First-principles data

| Formula | System | Method | Remark | Result |
|---|---|---|---|---|
| H3PO4-induced Si–N scission of Si(OSiH3)2(NH2)-NHSiH3 (SiON cluster model) in water | 3 added explicit waters, c(etchant) = 1 mol/L, along the associative path | ωB97M-V/SMD//B3LYP-D4 | this method missed its lab check | G(reactant complex) − G(separated reactants) at 25 °C 9.1 kJ mol⁻¹; activation free energy from the separated reactants to the first transition state (Si–O bond formation) at 25 °C 23.8 kJ mol⁻¹; free energy of intermediate 1 (adduct) at 25 °C with respect to the separated reactants -6.4 kJ mol⁻¹; Gibbs free energy of TS2 (2 H transfers) relative to the separated reactants at 25 °C 17.4 kJ mol⁻¹; ΔG(separated reactants → adduct Int2) at 25 °C -15.3 kJ mol⁻¹; Gibbs free energy of TS3 (Si-N bond cleavage) relative to the separated reactants at 25 °C -3.1 kJ mol⁻¹ |
| Si–C bond cleavage by aqueous F⁻ in the low-k organosilicate cluster model Si(CH3)3-CH3 | explicit solvation by 3 extra waters, 1 molar etchant, direct channel, not via an adduct | ωB97M-V/SMD//B3LYP-D4 | this method missed its lab check | G(reactant complex) − G(separated reactants) at 25 °C 29.1 kJ mol⁻¹; Gibbs energy of the transition state relative to the separated reactants (Si-F forms, Si-C breaks and 2 H transfers, 25 °C) 193.7 kJ/mol; Gibbs free energy of the product complex relative to the separated reactants at 25 °C -5.5 kJ mol⁻¹ |
| the aqueous cleavage of the Si-O bond of Si(OH)3-OSiH3 (a cluster model of SiO2) by acid hydrolysis with H3O⁺ | 2 further explicit waters, etchant at 1 mol/L, associative path | LC-ωPBE-D3(BJ)/SMD//B3LYP-D4 | this method missed its lab check; probably too high, as the hydronium must stay beside the bond | G(reactant complex) − G(separated reactants) at 25 °C 23.9 kJ mol⁻¹; Gibbs energy of activation for TS1 measured from the separated reactants (Si-O formation and H transfer, 25 °C) 81.8 kJ mol⁻¹; ΔG of the adduct intermediate with respect to the separate reactants at 25 °C 72.6 kJ mol⁻¹; ΔG(separated reactants → TS2) for Si–O bond cleavage with transfer of hydrogen at 25 °C 82.0 kJ mol⁻¹; Gibbs free energy of the product complex relative to the separated reactants at 25 °C 51.7 kJ mol⁻¹ |
| Si–C bond cleavage in Si(OH)3-CH2SiH3 (SiC or SiCO cluster model) via acid hydrolysis with H3O⁺ in water | with 3 extra water molecules treated explicitly, 1 mol L⁻¹ etchant, via a dissociative pathway | PBE0-D3(BJ)/SMD//B3LYP-D4 | this method missed its lab check; probably too high, as the hydronium must stay beside the bond | G(reactant complex) − G(separated reactants) at 25 °C 20.9 kJ mol⁻¹; G_rel of the first TS (H transfer) at 25 °C, referenced to the free reactants 153.4 kJ mol⁻¹; free energy of INT1 (bond still intact) relative to isolated reactants at 25 °C 136.0 kJ mol⁻¹; Gibbs energy at 25 °C of the second transition state, where the Si–C bond is cleaved and hydrogen is transferred, referenced to infinitely separated reactants 143.2 kJ mol⁻¹; G(INT2) − G(separated reactants) at 25 °C (bond cleaved, no new bond in its place) 127.0 kJ mol⁻¹; Gibbs energy of the third intermediate relative to the separated reactants (with the bond broken and nothing in its place, 25 °C) 111.0 kJ/mol |